Calculated properties

amorphous SiO2 film surface with an areal OH density of 4.1/nm², reaction [C4H9O3P]H* + Ru(EtCp)(dmpd) → [C4H9O3P]Ru(EtCp)* + Hdmpd (Ru(EtCp)(dmpd) = (2,4-dimethylpentadienyl)(ethylcyclopentadienyl)ruthenium) at a full inhibitor layer of butylphosphonic acid (bound by BuPO3H2 + OH* → PC4H10O3* + H2O; 3.4 per nm²), lateral cell area: 1.45 nm² / optB88-vdW//r²SCAN+rVV10 (remark: not checked against measurements; one patch of a glass that a learned potential made; the separated products may be too high; the slab has a lower form) / ΔE, separated reactants → separated products: 0.88 eV
MoOBr⁻ formation by electron attachment to gas-phase MoOClBr with loss of a neutral chlorine atom / ωB97M-V//ωB97X-D3(BJ) (remark: not checked against measurements; a ground state's spin is unsure) / 0 K thermochemical limit for the reaction: 2.86 eV
clean Si(100)-p(2×2) buckled-dimer surface after addition of 8.5 F atoms per nm², recoil ejection of F from the surface, momentum imparted along the outward normal to the topmost atom, F, held to the surface by 1 F-Si bond, 1.18 nm² surface cell at 0 K / r2SCAN meta-GGA (remark: Bader's method divides the host's own bonds unreliably) / average net atomic charge (Bader) per Si atom bonded to it before the recoil is applied: 0.86 e
Mo(110) surface with a 1/2 ML (2×1) oxygen overlayer in threefold sites, surface Mo atom (bonded to 10 Mo, and to O of the adsorbate; 1.2 Å below the adsorbate-free surface's top heavy atom) beside reacted HCOOH (split into CHO2 (on Mo) and H (on O)), θ = 0.89 nm⁻² / r²SCAN+rVV10 (remark: other products may be lower) / Mo-Mo bond length (min): 2.56 angstrom / length of the longest molybdenum–molybdenum bond: 3.22 angstrom / length of the Mo-O bond to the adsorbed species: 2.20 angstrom
elementary step SiBrI* + * → SiI* + Br* on C54-TiSi2(111) with Si termination / rev-vdW-DF2 (remark: the saddle has no imaginary mode on a rigid slab) / bromine-silicon distance in the activated complex (bond being broken): 2.55 angstrom / net atomic Bader charges summed over the adsorbate in the transition state: -0.51 e / zero-point energy correction to the forward activation energy: -0.01 eV
K + W system (two neutral atoms in free space), lowest-lying state found, rV(r)/(Z_1Z_2) in atomic units / scalar-relativistic r²SCAN (remark: not checked against measurements) / screening function at r = 0.3 Å: 0.120 / screening function at r = 0.35 Å: 0.0933 / screening function at r = 0.4 Å: 0.0734 / screening function at r = 0.45 Å: 0.0579 / screening function at r = 0.5 Å: 0.0461 / screening function at r = 0.6 Å: 0.0306
an O vacancy in amorphous In-Ga-Zn oxide (In:Ga:Zn = 5:1:6), mean over sites, Fermi level at the conduction band minimum, against ½O2 / r2SCAN meta-GGA (remark: a learned potential made the glass; not checked against measurements) / energy required to form the defect in charge state +2: 2.55 eV
hydroxylated monoclinic HfO2(001), with 7.6 bridging OH per nm², C atom (in C5H7O2; bonded to H and 2 C) of reacted acetylacetone (enol) (split into C5H7O2 (on Hf) and H (on O)), coverage 0.95 per nm² / r²SCAN ΔSCF on r²SCAN+rVV10 geometries (remark: its lab check passed, but had no case like this; other products may be lower) / C 1s XPS binding energy referred to the vacuum level of the surface before adsorption and calibrated to a single measured peak: 289.06 eV
clean TiN(100) surface, reaction Mo(PhEt)2 → C16H19Mo* + H* (by C-H scission, on the surface's metal atoms; Mo(PhEt)2 = bis(ethylbenzene)molybdenum) at a full inhibitor layer of trimethoxy(propyl)silane (bound by Si(nPr)(OMe)3 → SiC5H13O2* + CH3O*; 1.7 per nm²), less one molecule per cell,, lateral cell area: 1.78 nm² / optB88-vdW//r²SCAN+rVV10 (remark: not checked against measurements; its electronic state is in doubt) / reaction energy to the adsorbed products, relative to the separated reactants: -1.35 eV
the gas-phase dissociative ionization e⁻ + AsH(NH2) → As(NH2) + H⁺ + 2 e⁻ / B2GP-PLYP-D3(BJ)//ωB97X-D3(BJ) (remark: not checked against measurements; a ground state's spin is unsure) / 0 K thermochemical limit for the reaction: 16.39 eV
H interstitial in amorphous InGaZnO4 (cooling rate 270 K/ps), sample #3 (168 atoms), Fermi level at the CBM, relative to ½H2 / r2SCAN meta-GGA (remark: a learned potential made the glass; not checked against measurements) / lowest defect formation energy over all sites, charge state +1: -1.54 eV / minimum formation energy across sites in the -1 charge state, excluding non-hydride configurations at -1: 0.77 eV
RuAl in Pm-3m, self-supporting film (orientation (100), thickness 1.94 nm), 13-atomic-layer slab with two Al-terminated surfaces / PBEsol on rescaled r²SCAN geometries (remark: not checked against measurements) / per-atom excess energy E_exc vs. bulk (0 K, extra atoms vs. Al metal): 0.070 eV/atom / surface energy per nominal area at 0 K (excess atoms referenced to Al metal): 0.82 J/m²